DFT results

compound & symmetry & theory & incompressibility [GPa] \\
\hline
WP4 & C2/c & PBEsol & 154 \\
Mg3InGaO6 & R3m & MACE-MPA-0 (machine-learned potential) & 130 \\
Mg3Zn3S2Te4 & P3m1 & MACE-MPA-0 (machine-learned potential) & 42 \\
V3CrB8 & P6/mmm & PBEsol & 289 \\
SrRu2Si2 & I4/mmm & HSE03 & 78 \\
Mn3Co4Ru2Bi3 & Imm2 & MACE-MPA-0 (machine-learned potential) & 158 \\
MgZrAuPd & F-43m & PBEsol & 133 \\
Li2CdSnS3Se & Cm & PBEsol & 39 \\
RuCo2GeSi2 & P4mm & PET-OMat-S (machine-learned potential) & 176 \\
Ba2Sr2As2O & I4/mmm & SevenNet-0 (machine-learned potential) & 41 \\
In2Ga2SbAs3 & P4mm & PET-OMAD-S (machine-learned potential) & 53 \\
HfZr2Ti3Al6 & C2/m & PET-OMat-S (machine-learned potential) & 104 \\